Simulation summary

InSb2S4F(10-1) surface in C2/m, No. 12, S-terminated, with SbF beneath, from the bulk band edges by HSE06 → ionization energy 6.02 eV
Mg2SmH7(101) surface in P4_12_12, No. 92, terminated by H (out of Mg2H3), with MgH (out of Mg2H3), Mg, a half layer of H and H beneath, from the bulk band edges by HSE06 (remark: 4f levels left out) → ionization energy 5.27 eV
NdCsTe2(10-14) surface in R-3m, No. 166, Te-terminated, with CsNd beneath, from the bulk band edges by r2SCAN+rVV10 (remark: 4f levels left out) → ionization energy 4.53 eV
CrOF in Pmmn, (001) surface, ending in F over Cr, from the bulk band edges by r2SCAN+U+rVV10 → ionization energy 7.41 eV
MoMg3O6(11-20) surface in R3, No. 146, terminated by 2 O, with O beneath, from the bulk band edges by r2SCAN → ionization energy 7.57 eV
BaTe2O6 in Cmcm, (110) surface, ending in O (out of BaO) over Te, 2 O, Ba (out of BaO) and 2 O, from the bulk band edges by r2SCAN → ionization energy 5.99 eV
CaGeN2(110) surface in I-42d, No. 122, N-terminated, with CaGe beneath, from the bulk band edges by r2SCAN → ionization energy 4.53 eV
trigonal magnesium bismuthide(0001) surface, terminated by a half layer of Mg, with Bi beneath, from the bulk band edges by HSE06 → ionization energy 3.79 eV
monoclinic lanthanum nickel manganite(010) surface, terminated by 2 O, with La2NiMnO2 beneath, from the bulk band edges by HSE06 → ionization energy 6.50 eV
holmium aluminum borate (HoAl3(BO3)4) in R32, No. 155, (10-11) facet, O-terminated, with O and Al beneath, from the bulk band edges by r2SCAN (remark: 4f levels left out) → ionization energy 8.06 eV
Cs3Nb2Cl9 in P63/mmc, (10-11) surface, ending in Cl over Cs, from the bulk band edges by r2SCAN+rVV10 → ionization energy 4.26 eV
BaAl2Se4 in Cccm, (011) surface, ending in 2 Se over BaAl2, from the bulk band edges by HSE06 → ionization energy 6.69 eV
Y2OS2(10-2) surface in P2_1/c, No. 14, S-terminated, with Y beneath, from the bulk band edges by HSE06 → ionization energy 6.17 eV
La5Si3O13(10-10) surface in P6_3/m, No. 176, terminated by a half layer of O, with La beneath, from the bulk band edges by r2SCAN → ionization energy 2.13 eV
boron sulfide (B2S3) in P2_1/c, No. 14, (101) facet, terminated by S (out of BS), with B (out of BS), S, BS, B4S6, BS, S, BS, BS and S beneath, from the bulk band edges by HSE06 → ionization energy 6.88 eV
CH5B9Br5Cs(100) surface in P4/nmm, No. 129, H-terminated, with 2 Br and B beneath, from the bulk band edges by HSE06 → ionization energy 7.32 eV
Ba5Se4S(105) surface in Immm, No. 71, Ba5Se4S-terminated, with Ba5Se4S beneath, from the bulk band edges by r2SCAN+rVV10 → ionization energy 4.62 eV
Bi2Cu2O2TeS in P4mm, (102) surface, ending in O over Cu and Te, from the bulk band edges by HSE06 → ionization energy 4.63 eV
Ba3P2O(110) surface in Pbam, No. 55, Ba-terminated, with Ba and P beneath, from the bulk band edges by r2SCAN+rVV10 → ionization energy 1.83 eV
Yb2(C2O4)(HPO3)2·4H2O(01-1) surface in P-1, No. 2, H-terminated, with OH beneath, from the bulk band edges by r2SCAN → ionization energy 7.64 eV
Ru2CoBa3O9(110) surface in Cmcm, No. 63, terminated by a half layer of Ba2Co2, with O beneath, from the bulk band edges by r2SCAN+U → ionization energy 4.10 eV
AgCuS in Pnma, (010) surface, ending in AgCuS over AgCuS, from the bulk band edges by HSE06 → ionization energy 5.59 eV
ZrCaGeO5(10-2) surface in P-1, No. 2, O-terminated, with O and O beneath, from the bulk band edges by HSE06 → ionization energy 8.94 eV
Ca5Al2Si3O14 in C2/c, (10-1) surface, ending in Si over CaO, from the bulk band edges by HSE06 → ionization energy 6.48 eV